Q: What does r2SCAN ΔSCF on r2SCAN+rVV10 geometries give for an Al atom (bonded to 2 C and Cl, and to N of the surface) of intact adsorbed AlMe2Cl on (0001) face of AlN with three quarters of its outermost aluminum atoms bound to NH2 and the remainder to NH3 (1.00 nm⁻² coverage) (remark: its lab check passed, but had no case like this; the slab has an unscreened polarization field; the slab's own field lowers the top's lines by roughly 0.55 eV against the substrate's)?
A: The XPS chemical shift of Al 2p3/2 from the substrate component is -0.35 eV and the Al 2p3/2 CLS in the initial-state approximation, relative to the substrate peak is -0.81 eV.

Q: What does r2SCAN+rVV10 give for di-sec-butylamine adsorbed on bare Cu(111) (non-dissociative adsorption, θ = 0.67 nm⁻²)?
A: The shortest interfacial N-Cu bond, adsorbate N to substrate Cu is 2.18 Å, the maximum change in C–N bond length upon adsorption is 0.036 Å, the largest C-C bond length change, adsorbed minus free molecule is -0.014 Å and the maximum change in C–H bond length upon adsorption is 0.011 Å.

Task: estimate the binary-encounter-Bethe (BEB) theory on Hartree-Fock orbitals with an ωB97M-V threshold result for gaseous ZrF4 (name: zirconium tetrafluoride) (remark: not checked against measurements; Hartree-Fock's electronic state may differ from DFT's).
Answer: electron-impact TICS at 20 eV 0.944 Å², electron-impact TICS at 30 eV 3.23 Å², electron-impact TICS at 50 eV 5.69 Å², electron-impact TICS at 70 eV 6.88 Å², electron-impact TICS at 100 eV 7.50 Å² and electron-impact TICS at 200 eV 7.03 Å²

Q: What does ωB97M(2)//PBE0-D3(BJ) give for gaseous MoH(NMe2)3 (remark: a ground state's spin is unsure)?
A: The relative singlet energy (triplet reference) is -12.6 kJ mol⁻¹.